First-principles data

r2SCAN+rVV10 gives a chromium substitutional on cadmium in cubic ordered Mg$_{0.75}$Cd$_{0.25}$Te in P$\bar{4}$3m, no. 215 (ordered alloy) a distance from the Cr atom to its nearest neighbour, Te (charge +1) of 2.67 Å and a displacement of the Cr atom from the lattice site (charge +1) of 0.09 Å.